Ag6Pd2Pt (space group C2/m, monoclinic), (100) surface plane, slab thickness = 12.7 Å
functional: DFT-PBEsol
E_surf: 1.45 J m⁻²